With r2SCAN, we obtain for a Zn atom (bonded to 4 O at 1.94 to 2.06 Å) in amorphous InGaZnO4 (cooled at 3 K/ps) (defect-free, quenched sample 3) (remark: such values missed their lab check; a learned potential made the glass) a zinc-67 quadrupolar coupling C_Q of -15.0 MHz and a quadrupole asymmetry parameter η of 0.46.

With HSE06 on r2SCAN geometries, we obtain for a Zn atom (bonded to 4 O; 3.92 Å from the defect) at an O vacancy holding one H (charge +1; as H on metal; the missing O was bonded to 1 Ga and 2 Zn; nearest metals Ga at 1.9 Å, Zn at 2.0 Å, Zn at 2.6 Å, Zn at 2.8 Å and Zn at 2.9 Å) in non-crystalline Ga-Zn oxide of metal composition Ga:Zn = 1:5 (remark: such values missed their lab check; a learned potential made the glass; includes a lasting rearrangement of the glass) a zinc-67 quadrupolar coupling C_Q of -10.1 MHz.

Calculations on a Zn atom (neighbours O at 2.00, 2.01 and 2.02 Å; H at 1.67 Å; nearest metal Zn at 2.80 Å; 1.67 Å from the defect) at interstitial H (charge -1; as H on metal; nearest metals Zn at 1.7 Å, Zn at 1.7 Å, Zn at 2.5 Å, Zn at 2.7 Å and Zn at 2.8 Å) in non-crystalline In-Zn oxide of metal composition In:Zn = 1:3 with LAK on r2SCAN geometries (remark: such values missed their lab check; a learned potential made the glass; usually not the lowest form at this charge) yield a zinc-67 quadrupolar coupling C_Q of -16.2 MHz and a quadrupole asymmetry parameter η of 0.48.

With LAK on r2SCAN geometries, we obtain for a Zn atom (bonded to 4 O; 2.87 Å from the defect) at an O vacancy holding one H (charge +1; as H on metal; the missing O was bonded to 2 Ga and 1 Zn; nearest metals Ga at 1.7 Å, Zn at 2.9 Å, Ga at 3.0 Å, Zn at 3.4 Å and Zn at 3.4 Å) in non-crystalline Ga-Zn oxide of metal composition Ga:Zn = 1:2 (remark: such values missed their lab check; a learned potential made the glass; the sign means little, as η is near 1) a zinc-67 quadrupolar coupling C_Q of 9.8 MHz.

Calculations on a Zn atom (bonded to 4 O; 3.68 Å from the defect) (the lower in coupling of 2 such) at an O vacancy holding one H (charge -1; as H on metal; the missing O was bonded to 1 Ga and 3 Zn; nearest metals Zn at 1.4 Å, Zn at 1.4 Å, Zn at 1.6 Å, Zn at 3.4 Å and Zn at 3.4 Å) in amorphous In-Ga-Zn oxide (In:Ga:Zn = 1:3:6) with r2SCAN (remark: such values missed their lab check; a learned potential made the glass; metals trap two of the electrons, and in HSE06 such forms are almost never as stable as charge +1) yield a zinc-67 quadrupolar coupling C_Q of 19.5 MHz and a quadrupole asymmetry parameter η of 0.34.

Calculations on a Zn atom (with a share of the trapped electrons; neighbours O at 2.00, 2.01 and 2.04 Å; nearest metal Zn at 2.59 Å; 1.8 Å from the defect) at an O vacancy (charge 0; the missing O was bonded to 1 In and 3 Zn; nearest metals Zn at 1.4 Å, Zn at 1.8 Å, Zn at 1.9 Å, In at 2.3 Å and Zn at 3.0 Å) in non-crystalline In-Zn oxide of metal composition In:Zn = 1:1 with LAK on r2SCAN geometries (remark: such values missed their lab check; a learned potential made the glass) yield a zinc-67 quadrupolar coupling C_Q of 19.2 MHz and a quadrupole asymmetry parameter η of 0.53.

With r2SCAN, we obtain for a Zn atom (bonded to 4 O; 3.97 Å from the defect) at an O vacancy holding one H (charge -1; as H on metal; the missing O was bonded to 1 In, 2 Ga and 1 Zn; nearest metals Ga at 1.6 Å, In at 1.8 Å, Ga at 2.1 Å, Zn at 2.6 Å and Zn at 3.6 Å) in In-Ga-Zn oxide (amorphous, 1:2:1 metal atomic ratio) (remark: such values missed their lab check; a learned potential made the glass; metals trap two of the electrons, and in HSE06 such forms are almost never as stable as charge +1) a zinc-67 quadrupolar coupling C_Q of 16.5 MHz and a quadrupole asymmetry parameter η of 0.54.

Calculations on a Zn atom (bonded to 5 O; to 4 O without the defect; 2.65 Å from the defect) at interstitial H (charge -1; as a hydroxyl; nearest metals In at 2.5 Å, Zn at 2.7 Å, Zn at 2.7 Å, Zn at 2.7 Å and Zn at 2.7 Å) in amorphous In-Ga-Zn oxide (In:Ga:Zn = 1:1:4) with r2SCAN (remark: such values missed their lab check; a learned potential made the glass; metals trap two of the electrons, and in HSE06 such forms are almost never as stable as charge +1; includes a lasting rearrangement of the glass; the sign means little, as η is near 1) yield a zinc-67 quadrupolar coupling C_Q of 17.2 MHz and a quadrupole asymmetry parameter η of 0.95.

Calculations on a Zn atom (bonded to 5 O; 3.74 Å from the defect) at an O vacancy (charge 0; the missing O was bonded to 3 In; nearest metals In at 1.8 Å, In at 1.8 Å, In at 2.1 Å, Ga at 3.6 Å and Zn at 3.7 Å) in amorphous In-Ga-Zn oxide (In:Ga:Zn = 3:1:2) with r2SCAN (remark: such values missed their lab check; a learned potential made the glass) yield a zinc-67 quadrupolar coupling C_Q of 12.3 MHz and a quadrupole asymmetry parameter η of 0.82.